Relaxed structures from a DFT study of S on C's site at the Si core of the basal 90° Shockley partial in SiC (P63mc)

They can include metastable forms and reference structures, such as a clean host or a free molecule. Learned potentials proposed many of the starting structures, and made any amorphous part.

The defect in the dipole's cell (C447SSi448), relaxed in r2SCAN:
896
Lattice="19.5304 -20.1947 -1.4829 17.7455 20.1947 1.5496 0 0 12.3107" pbc="T T T"
C 7.016 -2.981 -0.082
Si 5.339 -2.254 -0.098
C 19.117 -17.968 -0.008
Si 20.915 -17.343 -0.018
C 15.7 -15.413 0.013
C 20.991 -15.449 0.001
Si 17.474 -14.794 0.011
Si 22.783 -14.825 0.003
C 17.504 -12.904 0.023
C 22.818 -12.92 0.024
Si 15.738 -12.276 0.027
Si 21.045 -12.284 0.025
Si 26.391 -12.313 0.044
C 10.429 -10.418 0.029
C 15.736 -10.397 0.038
C 21.053 -10.39 0.038
C 26.4 -10.395 0.048
Si 13.962 -9.78 0.039
Si 19.273 -9.759 0.041
Si 24.618 -9.747 0.044
C 8.648 -7.954 0.006
Si 10.42 -7.359 0.039
C 31.821 -5.322 0.039
Si 6.938 -4.854 -0.031
Si 28.165 -4.603 0.027
C 33.747 -2.814 0.024
C 28.152 -2.622 0.017
Si 31.981 -2.157 0.017
C 13.94 -7.902 0.052
C 19.249 -7.863 0.054
C 24.613 -7.831 0.052
C 29.975 -7.824 0.053
Si 15.695 -7.259 0.058
Si 21.02 -7.229 0.055
Si 26.395 -7.182 0.052
C 10.412 -5.51 0.061
C 15.642 -5.376 0.077
C 20.963 -5.339 0.066
C 26.375 -5.262 0.056
Si 12.138 -4.82 0.081
Si 17.389 -4.727 0.075
Si 22.731 -4.691 0.064
C 12.083 -2.935 0.125
C 17.271 -2.835 0.091
C 22.606 -2.8 0.072
Si 15.476 -2.219 0.109
Si 20.779 -2.184 0.078
Si 26.175 -2.063 0.066
C 15.246 -0.334 0.134
C 20.546 -0.303 0.083
C 25.739 -0.228 0.105
Si 18.75 0.323 0.093
Si 23.982 0.365 0.09
Si 10.321 -2.409 0.153
Si 13.422 0.278 0.187
C 9.897 -0.575 0.45
C 8.311 -0.559 1.102
Si 7.893 -2.392 1.443
C 2.943 -0.318 1.428
Si 4.768 0.293 1.375
C 4.945 2.185 1.438
Si 6.783 2.769 1.442
Si 18.265 -17.327 1.536
C 23.663 -15.47 1.537
C 18.338 -15.438 1.546
Si 20.119 -14.809 1.545
Si 7.768 -7.353 1.539
C 7.781 -5.496 1.522
C 4.444 -2.877 1.454
Si 2.723 -2.214 1.462
C 34.906 -0.29 1.542
S 29.631 -0.159 1.529
Si 36.709 0.335 1.533
Si 31.68 0.46 1.549
C 6.824 4.678 1.496
Si 10.43 10.437 1.543
C 15.803 12.308 1.536
C 21.101 12.282 1.536
Si 17.588 12.929 1.533
Si 22.874 12.885 1.536
Si 12.246 12.968 1.533
C 17.651 14.823 1.516
C 22.912 14.762 1.515
Si 14.11 15.48 1.519
Si 19.442 15.45 1.509
C 19.565 17.348 1.481
Si 17.824 17.995 1.49
Si 14.835 -14.775 1.556
C 14.858 -12.894 1.564
C 20.155 -12.911 1.561
C 25.491 -12.944 1.577
Si 13.091 -12.273 1.565
Si 18.387 -12.28 1.565
Si 23.715 -12.293 1.568
C 13.088 -10.407 1.574
C 18.39 -10.393 1.578
C 23.726 -10.389 1.58
Si 11.312 -9.808 1.571
Si 16.613 -9.764 1.58
Si 21.942 -9.753 1.58
Si 27.291 -9.747 1.59
C 11.302 -7.947 1.578
C 16.587 -7.876 1.594
C 21.926 -7.85 1.592
C 27.295 -7.818 1.592
Si 13.053 -7.299 1.592
Si 18.35 -7.242 1.596
Si 23.703 -7.209 1.593
Si 29.08 -7.177 1.591
C 13.018 -5.426 1.615
C 18.291 -5.355 1.61
C 23.66 -5.311 1.601
C 29.092 -5.231 1.586
Si 9.543 -4.919 1.601
Si 14.75 -4.753 1.62
Si 20.049 -4.712 1.608
Si 30.943 -4.687 1.581
Si 25.437 -4.646 1.6
C 14.648 -2.86 1.647
C 19.924 -2.821 1.619
C 25.333 -2.751 1.608
C 31.005 -2.777 1.57
Si 29.148 -2.311 1.575
Si 18.117 -2.2 1.629
Si 23.461 -2.15 1.613
Si 34.686 -2.188 1.557
C 17.904 -0.316 1.639
C 23.16 -0.281 1.624
Si 21.382 0.338 1.623
Si 26.594 0.506 1.639
C 10.508 2.085 1.645
C 15.929 2.202 1.634
C 21.231 2.231 1.609
C 31.613 2.305 1.556
C 26.413 2.379 1.594
Si 12.301 2.769 1.64
Si 17.692 2.838 1.617
Si 22.971 2.876 1.603
Si 33.394 2.908 1.554
Si 28.145 2.999 1.568
C 12.235 4.673 1.598
C 17.609 4.727 1.595
C 22.913 4.762 1.587
C 28.177 4.855 1.569
Si 8.629 5.288 1.56
Si 14.019 5.332 1.594
Si 19.375 5.365 1.588
Si 24.658 5.429 1.583
Si 29.943 5.444 1.568
C 8.638 7.221 1.553
C 13.991 7.24 1.573
C 19.337 7.258 1.573
C 24.639 7.3 1.574
C 29.953 7.314 1.575
Si 12.204 7.864 1.567
Si 17.558 7.879 1.571
Si 22.866 7.892 1.571
Si 28.178 7.918 1.575
C 12.207 9.779 1.551
C 17.551 9.771 1.555
C 22.856 9.765 1.559
Si 15.778 10.406 1.551
Si 21.089 10.395 1.553
Si 26.397 10.377 1.566
C 9.559 -3.089 1.664
Si 12.866 -2.261 1.673
Si 16.095 0.309 1.662
C 12.573 -0.378 1.754
Si 10.704 0.185 1.888
Si 7.497 0.207 2.75
C 5.626 -0.36 2.884
Si 6.938 -4.854 3.047
C 7.016 -2.981 2.995
Si 5.339 -2.254 2.98
Si 2.089 0.322 2.978
C 7.689 2.106 2.97
C 2.252 2.214 2.998
Si 4.065 2.828 2.986
Si 5.935 5.334 3.036
Si 22.076 15.421 3.045
C 16.908 17.361 3.034
C 19.119 -17.968 3.071
Si 20.915 -17.343 3.061
C 15.697 -15.422 3.09
C 20.992 -15.449 3.079
Si 17.47 -14.798 3.089
Si 22.783 -14.825 3.081
C 17.503 -12.906 3.101
C 22.818 -12.92 3.102
Si 15.738 -12.275 3.105
Si 21.045 -12.284 3.103
Si 26.391 -12.313 3.122
C 10.428 -10.417 3.106
C 15.737 -10.397 3.116
C 21.053 -10.39 3.117
C 26.4 -10.395 3.126
Si 13.963 -9.78 3.116
Si 19.273 -9.759 3.119
Si 24.619 -9.747 3.122
C 8.648 -7.953 3.083
C 13.94 -7.901 3.13
C 19.249 -7.863 3.132
C 24.613 -7.831 3.13
C 29.975 -7.824 3.132
Si 10.42 -7.358 3.116
Si 15.695 -7.259 3.136
Si 21.02 -7.229 3.133
Si 26.395 -7.181 3.133
C 10.412 -5.509 3.138
C 20.963 -5.339 3.144
C 26.376 -5.262 3.138
C 31.822 -5.323 3.123
Si 22.731 -4.69 3.144
Si 28.167 -4.603 3.146
C 33.75 -2.816 3.099
C 28.156 -2.624 3.14
Si 31.986 -2.158 3.109
Si 26.177 -2.06 3.149
C 32.304 -0.265 3.102
Si 34.099 0.352 3.1
C 34.225 2.244 3.091
C 23.848 2.259 3.141
C 29 2.415 3.12
Si 9.546 2.693 3.137
Si 20.345 2.852 3.147
Si 30.766 2.942 3.113
Si 25.556 2.961 3.134
C 9.529 4.628 3.116
C 14.932 4.711 3.138
C 20.268 4.739 3.13
C 25.54 4.828 3.121
C 30.814 4.813 3.105
Si 11.32 5.297 3.128
Si 16.706 5.353 3.131
Si 22.025 5.381 3.125
Si 27.295 5.463 3.109
C 11.311 7.221 3.107
C 16.669 7.252 3.112
C 21.993 7.267 3.112
C 27.293 7.324 3.111
Si 9.532 7.866 3.093
Si 14.884 7.872 3.109
Si 20.218 7.882 3.109
Si 25.517 7.91 3.112
C 9.538 9.79 3.082
C 14.883 9.772 3.093
C 20.207 9.767 3.095
C 25.511 9.771 3.105
Si 13.107 10.414 3.088
Si 18.439 10.402 3.091
Si 23.738 10.384 3.096
C 13.13 12.327 3.076
C 18.46 12.298 3.074
C 23.74 12.258 3.08
Si 14.925 12.941 3.073
Si 20.237 12.916 3.071
C 14.983 14.838 3.06
C 20.294 14.806 3.051
Si 16.788 15.463 3.053
C 15.642 -5.376 3.155
Si 12.138 -4.82 3.158
Si 17.389 -4.727 3.153
C 12.083 -2.935 3.203
C 17.271 -2.835 3.169
C 22.608 -2.8 3.154
Si 10.321 -2.409 3.231
Si 15.476 -2.219 3.186
Si 20.78 -2.184 3.158
C 15.246 -0.334 3.212
C 20.548 -0.303 3.166
C 25.757 -0.226 3.177
Si 18.751 0.323 3.174
Si 23.997 0.363 3.158
C 13.24 2.171 3.19
C 18.592 2.216 3.158
Si 15.013 2.818 3.17
Si 13.422 0.278 3.265
Si 28.629 0.616 3.357
C 9.897 -0.575 3.527
C 8.311 -0.559 4.18
C 4.444 -2.877 4.532
Si 7.893 -2.392 4.52
Si 2.723 -2.214 4.54
C 2.942 -0.318 4.506
Si 4.768 0.293 4.452
C 4.945 2.185 4.516
Si 6.783 2.769 4.519
Si 18.259 -17.33 4.613
C 23.663 -15.47 4.615
C 18.336 -15.439 4.624
Si 14.837 -14.774 4.632
Si 20.117 -14.81 4.622
C 14.86 -12.892 4.642
C 20.155 -12.912 4.639
Si 13.092 -12.271 4.644
Si 18.386 -12.281 4.642
Si 23.715 -12.293 4.646
Si 11.313 -9.808 4.648
Si 7.768 -7.352 4.616
C 7.781 -5.496 4.6
C 31.015 -2.759 4.647
Si 34.688 -2.188 4.637
C 34.92 -0.294 4.63
C 29.693 -0.195 4.634
Si 36.714 0.334 4.616
Si 31.45 0.391 4.634
C 31.602 2.277 4.636
Si 33.374 2.886 4.635
C 6.824 4.678 4.574
Si 8.629 5.288 4.637
Si 29.948 5.453 4.648
C 8.638 7.221 4.631
Si 12.205 7.864 4.644
Si 17.557 7.879 4.648
Si 22.867 7.892 4.649
C 12.207 9.779 4.629
C 17.551 9.771 4.633
C 22.856 9.765 4.637
Si 10.431 10.437 4.621
Si 15.778 10.406 4.629
Si 21.089 10.395 4.631
Si 26.397 10.378 4.644
C 15.803 12.308 4.614
C 21.101 12.282 4.614
Si 17.588 12.929 4.611
Si 22.873 12.885 4.614
Si 12.247 12.968 4.615
C 17.651 14.823 4.594
C 22.912 14.762 4.592
Si 14.111 15.48 4.598
Si 19.443 15.45 4.586
C 19.565 17.348 4.559
Si 17.824 17.995 4.568
C 18.025 19.891 4.552
C 25.491 -12.943 4.654
C 13.088 -10.406 4.652
C 18.389 -10.393 4.655
C 23.726 -10.388 4.658
Si 16.613 -9.764 4.658
Si 21.942 -9.753 4.658
Si 27.292 -9.746 4.668
C 11.302 -7.946 4.656
C 16.587 -7.876 4.672
C 21.926 -7.85 4.669
C 27.297 -7.818 4.67
Si 13.053 -7.299 4.67
Si 18.35 -7.242 4.674
Si 23.704 -7.208 4.671
Si 29.082 -7.175 4.673
C 13.018 -5.426 4.693
C 18.291 -5.356 4.688
C 23.661 -5.31 4.68
C 29.098 -5.24 4.67
Si 9.543 -4.919 4.679
Si 14.75 -4.753 4.698
Si 20.049 -4.713 4.686
Si 30.932 -4.663 4.66
Si 25.438 -4.642 4.682
C 9.559 -3.089 4.742
C 14.648 -2.86 4.725
C 19.924 -2.821 4.697
C 25.338 -2.748 4.69
Si 18.117 -2.201 4.707
Si 23.471 -2.149 4.693
Si 29.223 -2.043 4.659
C 17.903 -0.316 4.717
C 23.182 -0.278 4.704
Si 16.095 0.309 4.74
Si 21.394 0.338 4.702
Si 26.606 0.533 4.713
C 10.508 2.085 4.723
C 15.929 2.202 4.712
C 21.235 2.231 4.687
C 26.416 2.401 4.676
Si 12.301 2.769 4.717
Si 17.692 2.838 4.695
Si 22.976 2.874 4.68
Si 28.149 3.046 4.667
C 12.235 4.673 4.676
C 17.609 4.727 4.673
C 22.915 4.761 4.665
C 28.175 4.885 4.653
Si 14.019 5.332 4.672
Si 19.374 5.365 4.666
Si 24.66 5.427 4.66
C 13.991 7.24 4.651
C 19.337 7.258 4.65
C 24.64 7.3 4.652
C 29.955 7.321 4.653
Si 28.178 7.92 4.652
Si 12.865 -2.261 4.75
C 12.573 -0.378 4.832
Si 10.704 0.185 4.965
Si 7.497 0.207 5.828
C 5.626 -0.36 5.962
C 7.689 2.106 6.048
C 19.116 -17.969 6.148
Si 20.913 -17.344 6.138
Si 6.938 -4.854 6.124
C 7.016 -2.981 6.073
Si 5.339 -2.254 6.058
Si 2.089 0.322 6.057
C 2.252 2.214 6.077
Si 4.065 2.828 6.064
Si 5.935 5.334 6.114
Si 20.237 12.917 6.149
C 14.984 14.838 6.138
C 20.294 14.806 6.129
Si 22.075 15.421 6.123
Si 16.788 15.462 6.131
C 16.91 17.36 6.112
C 15.696 -15.423 6.168
C 20.991 -15.45 6.157
Si 17.469 -14.799 6.166
Si 22.782 -14.825 6.158
C 17.503 -12.907 6.179
C 22.818 -12.92 6.18
Si 15.738 -12.275 6.182
Si 21.045 -12.284 6.18
Si 26.391 -12.312 6.2
C 10.429 -10.414 6.185
C 15.737 -10.397 6.194
C 21.053 -10.39 6.194
C 26.4 -10.394 6.204
Si 13.963 -9.779 6.195
Si 19.272 -9.759 6.197
Si 24.62 -9.745 6.199
C 8.648 -7.953 6.161
C 13.94 -7.901 6.208
C 19.249 -7.863 6.21
C 24.616 -7.828 6.208
C 29.976 -7.825 6.21
Si 10.42 -7.358 6.194
Si 15.695 -7.259 6.213
Si 21.02 -7.229 6.211
Si 26.399 -7.173 6.21
C 10.412 -5.509 6.216
C 15.641 -5.376 6.232
C 20.964 -5.339 6.222
C 26.384 -5.252 6.214
C 31.82 -5.318 6.198
Si 12.138 -4.82 6.236
Si 17.388 -4.727 6.231
Si 22.732 -4.69 6.221
Si 28.181 -4.567 6.206
C 17.27 -2.836 6.246
C 22.609 -2.799 6.23
C 33.754 -2.815 6.178
C 28.178 -2.592 6.193
Si 20.782 -2.185 6.235
Si 26.209 -2.059 6.224
Si 31.989 -2.147 6.183
C 20.553 -0.303 6.241
C 32.287 -0.264 6.158
Si 34.069 0.349 6.164
Si 24.024 0.364 6.241
Si 28.835 0.542 6.162
C 18.593 2.216 6.235
C 34.222 2.24 6.168
C 23.853 2.259 6.22
C 29.015 2.409 6.18
Si 9.546 2.693 6.215
Si 15.013 2.818 6.247
Si 20.346 2.851 6.224
Si 30.771 2.946 6.178
Si 25.559 2.964 6.216
C 9.529 4.628 6.194
C 14.932 4.711 6.215
C 20.269 4.739 6.207
C 25.54 4.832 6.201
C 30.818 4.82 6.182
Si 11.32 5.297 6.206
Si 16.706 5.353 6.208
Si 22.025 5.381 6.201
Si 27.293 5.473 6.192
C 11.311 7.221 6.185
C 16.669 7.252 6.19
C 21.993 7.268 6.189
C 27.291 7.332 6.192
Si 9.532 7.866 6.171
Si 14.884 7.872 6.187
Si 20.218 7.882 6.187
Si 25.516 7.913 6.189
C 9.538 9.79 6.16
C 14.883 9.772 6.171
C 20.207 9.767 6.172
C 25.51 9.774 6.183
Si 13.107 10.415 6.167
Si 18.439 10.402 6.169
Si 23.737 10.385 6.174
C 13.13 12.327 6.155
C 18.46 12.298 6.152
C 23.74 12.258 6.157
Si 14.925 12.941 6.151
C 12.083 -2.935 6.28
Si 10.321 -2.409 6.309
Si 15.476 -2.219 6.264
C 15.245 -0.334 6.29
C 25.811 -0.22 6.262
Si 13.422 0.278 6.342
Si 18.753 0.323 6.25
C 13.24 2.171 6.268
C 9.897 -0.575 6.605
C 8.311 -0.559 7.258
Si 4.769 0.293 7.53
C 4.445 -2.877 7.609
Si 7.893 -2.393 7.598
Si 2.723 -2.214 7.618
C 2.944 -0.319 7.584
C 4.946 2.184 7.593
Si 6.783 2.769 7.597
C 19.565 17.348 7.637
Si 17.825 17.994 7.646
C 18.028 19.891 7.633
Si 18.257 -17.331 7.69
C 23.663 -15.47 7.693
C 18.335 -15.44 7.702
Si 14.835 -14.776 7.708
Si 20.117 -14.81 7.7
C 14.859 -12.894 7.719
C 20.155 -12.912 7.716
C 25.491 -12.943 7.732
Si 13.092 -12.272 7.721
Si 18.386 -12.281 7.72
Si 23.715 -12.293 7.723
C 13.088 -10.407 7.731
C 18.389 -10.394 7.733
C 23.726 -10.387 7.735
Si 11.313 -9.808 7.727
Si 16.613 -9.765 7.736
Si 21.943 -9.752 7.735
Si 27.292 -9.745 7.745
C 11.302 -7.946 7.734
C 16.587 -7.876 7.75
C 21.927 -7.849 7.747
C 27.298 -7.816 7.747
Si 7.768 -7.352 7.694
Si 13.053 -7.299 7.748
Si 23.705 -7.206 7.748
Si 29.081 -7.168 7.746
C 7.781 -5.496 7.678
C 29.097 -5.232 7.741
Si 30.932 -4.659 7.735
C 31.016 -2.761 7.723
Si 34.686 -2.186 7.713
Si 29.225 -2.037 7.716
C 34.906 -0.292 7.702
C 29.703 -0.195 7.659
Si 36.704 0.334 7.691
Si 31.455 0.384 7.69
C 31.601 2.277 7.71
Si 33.371 2.885 7.708
Si 28.16 3.027 7.717
C 6.824 4.678 7.651
C 17.609 4.727 7.75
C 22.913 4.761 7.742
C 28.177 4.877 7.723
Si 8.629 5.289 7.715
Si 14.019 5.332 7.749
Si 19.374 5.365 7.743
Si 24.657 5.431 7.736
Si 29.947 5.453 7.722
C 8.638 7.221 7.709
C 13.991 7.24 7.729
C 19.337 7.258 7.728
C 24.639 7.302 7.729
C 29.954 7.322 7.73
Si 12.205 7.864 7.722
Si 17.557 7.879 7.726
Si 22.866 7.894 7.726
Si 28.178 7.923 7.73
C 12.207 9.778 7.707
C 17.551 9.771 7.71
C 22.855 9.766 7.714
Si 10.431 10.438 7.7
Si 15.778 10.406 7.707
Si 21.089 10.396 7.709
Si 26.396 10.379 7.721
C 15.803 12.309 7.692
C 21.101 12.283 7.691
Si 17.588 12.929 7.689
Si 22.873 12.886 7.692
Si 12.246 12.973 7.691
C 17.651 14.823 7.672
C 22.912 14.762 7.67
Si 14.109 15.483 7.675
Si 19.442 15.45 7.664
Si 18.35 -7.242 7.751
C 13.018 -5.426 7.771
C 18.291 -5.356 7.766
C 23.663 -5.309 7.756
Si 9.543 -4.919 7.756
Si 14.75 -4.753 7.776
Si 20.048 -4.713 7.763
Si 25.442 -4.639 7.755
C 9.559 -3.089 7.819
C 14.648 -2.86 7.802
C 19.924 -2.822 7.773
C 25.345 -2.743 7.763
Si 12.865 -2.261 7.828
Si 18.117 -2.201 7.784
Si 23.476 -2.151 7.767
C 17.903 -0.316 7.793
C 23.189 -0.279 7.777
Si 16.095 0.309 7.817
Si 21.397 0.338 7.776
Si 26.655 0.531 7.823
C 10.508 2.085 7.8
C 15.929 2.202 7.789
C 21.234 2.231 7.763
C 26.426 2.391 7.751
Si 12.301 2.769 7.795
Si 17.692 2.838 7.772
Si 22.974 2.875 7.755
C 12.235 4.673 7.753
C 12.572 -0.378 7.909
Si 10.704 0.185 8.043
Si 7.497 0.207 8.906
C 5.627 -0.36 9.04
Si 5.34 -2.254 9.135
Si 2.089 0.321 9.133
Si 28.819 0.541 9.118
C 7.689 2.106 9.126
Si 4.065 2.828 9.141
C 19.118 -17.969 9.224
Si 20.914 -17.343 9.215
C 15.694 -15.424 9.245
C 20.991 -15.45 9.234
Si 17.468 -14.8 9.243
Si 22.783 -14.825 9.236
C 8.648 -7.953 9.239
Si 6.938 -4.854 9.202
C 7.016 -2.981 9.151
C 32.272 -0.263 9.239
Si 34.06 0.349 9.237
C 2.252 2.214 9.153
C 34.219 2.24 9.245
C 29.006 2.402 9.245
Si 30.766 2.942 9.245
Si 5.935 5.334 9.192
Si 9.532 7.866 9.248
C 9.538 9.79 9.238
C 14.883 9.772 9.248
Si 13.107 10.416 9.244
Si 18.439 10.402 9.246
C 13.13 12.328 9.232
C 18.46 12.298 9.23
C 23.74 12.258 9.235
Si 14.924 12.943 9.229
Si 20.237 12.917 9.227
C 14.983 14.839 9.216
C 20.294 14.806 9.207
Si 22.076 15.421 9.201
Si 16.787 15.463 9.209
C 16.909 17.361 9.19
C 17.502 -12.907 9.257
C 22.818 -12.92 9.257
Si 15.737 -12.276 9.26
Si 21.045 -12.284 9.258
Si 26.391 -12.312 9.277
C 10.428 -10.418 9.263
C 15.736 -10.397 9.272
C 21.053 -10.39 9.271
C 26.4 -10.394 9.281
Si 13.962 -9.78 9.272
Si 19.273 -9.759 9.274
Si 24.62 -9.745 9.277
C 13.94 -7.902 9.285
C 19.249 -7.863 9.287
C 24.616 -7.828 9.285
C 29.976 -7.825 9.285
Si 10.42 -7.359 9.272
Si 15.694 -7.259 9.291
Si 21.02 -7.229 9.288
Si 26.399 -7.174 9.286
C 10.412 -5.509 9.294
C 15.641 -5.376 9.31
C 20.963 -5.339 9.299
C 26.383 -5.253 9.29
C 31.819 -5.317 9.276
Si 12.138 -4.82 9.314
Si 17.388 -4.727 9.308
Si 22.731 -4.69 9.296
Si 28.179 -4.568 9.274
C 17.27 -2.836 9.324
C 22.608 -2.799 9.304
C 33.751 -2.813 9.256
C 28.173 -2.593 9.265
Si 15.476 -2.219 9.342
Si 20.781 -2.185 9.31
Si 26.204 -2.061 9.302
Si 31.984 -2.147 9.253
C 20.55 -0.303 9.314
C 25.79 -0.219 9.338
Si 18.752 0.323 9.325
Si 24.009 0.366 9.318
C 13.24 2.171 9.345
C 18.593 2.216 9.312
C 23.849 2.261 9.295
Si 9.546 2.693 9.293
Si 15.013 2.818 9.325
Si 20.345 2.852 9.301
Si 25.553 2.969 9.28
C 9.529 4.628 9.271
C 14.932 4.711 9.293
C 20.268 4.739 9.284
C 25.539 4.834 9.274
C 30.815 4.817 9.259
Si 11.32 5.297 9.283
Si 16.706 5.353 9.286
Si 22.025 5.381 9.279
Si 27.293 5.472 9.261
C 11.311 7.221 9.263
C 16.669 7.252 9.267
C 21.993 7.268 9.267
C 27.292 7.331 9.267
Si 14.884 7.872 9.265
Si 20.218 7.882 9.264
Si 25.516 7.912 9.267
C 20.207 9.767 9.25
C 25.51 9.773 9.261
Si 23.737 10.385 9.252
C 12.083 -2.935 9.358
Si 10.321 -2.409 9.386
C 15.245 -0.334 9.367
Si 13.422 0.278 9.42
C 9.897 -0.575 9.683
C 8.312 -0.559 10.335
Si 4.769 0.293 10.608
C 4.444 -2.877 10.687
Si 7.893 -2.392 10.676
Si 2.723 -2.214 10.695
C 2.943 -0.318 10.661
C 29.646 -0.191 10.704
C 4.945 2.184 10.671
Si 6.783 2.769 10.675
C 6.824 4.678 10.729
C 17.651 14.823 10.75
C 22.912 14.762 10.748
Si 19.442 15.45 10.742
C 19.565 17.348 10.715
Si 17.824 17.995 10.723
C 18.027 19.891 10.706
Si 18.263 -17.328 10.765
C 23.663 -15.47 10.77
C 18.337 -15.438 10.779
Si 14.833 -14.777 10.785
Si 20.118 -14.809 10.777
C 14.857 -12.896 10.797
C 20.155 -12.911 10.794
C 25.491 -12.943 10.809
Si 13.09 -12.274 10.799
Si 18.386 -12.28 10.797
Si 23.715 -12.293 10.8
C 13.088 -10.408 10.808
C 18.389 -10.393 10.81
C 23.726 -10.388 10.812
Si 11.312 -9.809 10.804
Si 16.613 -9.765 10.813
Si 21.942 -9.753 10.813
Si 27.292 -9.746 10.822
C 11.302 -7.947 10.811
C 16.587 -7.876 10.827
C 21.926 -7.85 10.824
C 27.296 -7.818 10.824
Si 7.768 -7.353 10.772
Si 13.053 -7.299 10.826
Si 18.35 -7.242 10.829
Si 23.704 -7.208 10.825
Si 29.081 -7.174 10.821
C 7.781 -5.497 10.755
C 13.018 -5.426 10.849
C 18.291 -5.356 10.843
C 23.66 -5.311 10.833
C 29.096 -5.239 10.813
Si 9.543 -4.919 10.834
Si 20.049 -4.712 10.841
Si 30.929 -4.661 10.811
Si 25.437 -4.643 10.828
C 31.008 -2.756 10.8
C 25.335 -2.748 10.837
Si 34.686 -2.188 10.787
Si 23.466 -2.15 10.842
Si 29.212 -2.046 10.781
C 34.913 -0.294 10.769
Si 36.71 0.334 10.764
Si 31.425 0.392 10.756
C 21.232 2.231 10.841
C 31.594 2.275 10.784
C 26.404 2.405 10.824
Si 17.692 2.838 10.85
Si 22.973 2.876 10.833
Si 33.369 2.884 10.782
Si 28.143 3.039 10.774
C 12.235 4.673 10.831
C 17.609 4.727 10.828
C 22.914 4.762 10.82
C 28.173 4.879 10.796
Si 8.629 5.288 10.793
Si 14.019 5.332 10.827
Si 19.374 5.365 10.821
Si 24.659 5.428 10.815
Si 29.946 5.45 10.798
C 8.638 7.221 10.786
C 13.991 7.24 10.806
C 19.337 7.258 10.806
C 24.64 7.3 10.807
C 29.954 7.318 10.808
Si 12.205 7.864 10.8
Si 17.557 7.879 10.804
Si 22.867 7.893 10.804
Si 28.177 7.919 10.808
C 12.207 9.778 10.784
C 17.551 9.771 10.788
C 22.856 9.765 10.792
Si 10.431 10.438 10.776
Si 15.778 10.406 10.785
Si 21.089 10.395 10.787
Si 26.397 10.378 10.799
C 15.803 12.309 10.77
C 21.101 12.282 10.769
Si 17.588 12.93 10.766
Si 22.873 12.885 10.77
Si 12.245 12.973 10.768
Si 14.108 15.483 10.752
Si 14.75 -4.753 10.853
C 9.559 -3.089 10.897
C 14.648 -2.86 10.88
C 19.924 -2.821 10.85
Si 12.866 -2.261 10.906
Si 18.117 -2.2 10.861
C 17.903 -0.316 10.869
C 23.171 -0.278 10.852
Si 16.095 0.309 10.894
Si 21.387 0.338 10.852
Si 26.534 0.538 10.9
C 10.508 2.085 10.878
C 15.929 2.202 10.866
Si 12.301 2.769 10.873
C 12.573 -0.378 10.987
Si 10.704 0.185 11.121
Si 7.497 0.207 11.983
Si 28.624 0.615 12.009
C 5.626 -0.36 12.117
Si 2.089 0.322 12.211
C 7.689 2.106 12.203
C 2.252 2.214 12.231
Si 4.065 2.828 12.219
C 32.284 -0.263 12.295
Si 34.089 0.352 12.299
C 34.222 2.244 12.321
C 28.992 2.405 12.311
Si 30.761 2.938 12.314
C 9.529 4.628 12.349
C 30.811 4.809 12.337
Si 5.935 5.334 12.269
Si 27.295 5.461 12.345
C 11.311 7.221 12.34
C 16.67 7.252 12.345
C 21.993 7.268 12.345
C 27.293 7.323 12.347
Si 9.532 7.866 12.326
Si 14.884 7.872 12.342
Si 20.218 7.882 12.342
Si 25.517 7.909 12.345
C 9.538 9.79 12.315
C 14.883 9.772 12.326
C 20.207 9.767 12.328
C 25.511 9.771 12.338
Si 13.107 10.415 12.321
Si 18.439 10.402 12.324
Si 23.738 10.384 12.329
C 13.13 12.327 12.308
C 18.46 12.298 12.307
C 23.74 12.257 12.313
Si 14.924 12.942 12.306
Si 20.237 12.916 12.305
C 14.983 14.839 12.293
C 20.294 14.806 12.285
Si 22.075 15.421 12.279
Si 16.788 15.463 12.286
C 16.908 17.361 12.268
C 13.24 2.171 12.423
C 18.592 2.216 12.39
C 23.844 2.26 12.375
Si 9.546 2.693 12.37
Si 15.014 2.818 12.402
Si 20.344 2.852 12.379
Si 25.55 2.966 12.371
C 14.932 4.711 12.371
C 20.268 4.739 12.362
C 25.538 4.831 12.356
Si 11.32 5.297 12.361
Si 16.706 5.353 12.364
Si 22.025 5.381 12.357
C 18.025 19.891 13.784
